{"formula": "ZrBi", "sg": "P213, No. 198", "xc": "vdW-DF-cx", "remark": "doubtful: it includes the strain energy of another functional's geometry", "E_form [eV/atom]": -0.48}